Computed values

F/Si(100)-(2×1) with F-Si-Si-F dimers, etch step F2(g) → F (on a further Si and a further Si) + F (on a further Si), with the surface's Si-Si parted (the first reaction of F2 near the C-Si back bond of (*Si)CF3; once the site has reacted with 2 F2; C in place of the reacting Si atom), periodic slab with a lateral area of 1.18 nm²
functional: r2SCAN+rVV10
remark: the saddle may be that of another motion
scissile F–F bond length in the transition-state geometry: 1.41 angstrom